Formula, Case, Method, Remark, Energy relative to the rock salt phase [meV per formula unit]
zinc blende AlN with Ca on 25% of the cation sites and V on 12.5% of the cation sites, "stress-free, one quasi-random Al30Ca12V6N48 cell", r2SCAN+rVV10, not checked against measurements, -167.6
ZB AlN containing 58.3% scandium (cation basis), "stress-free, Sc28Al20N48 SQS supercell, one configuration", DFT-PBEsol, not checked against measurements, 293.1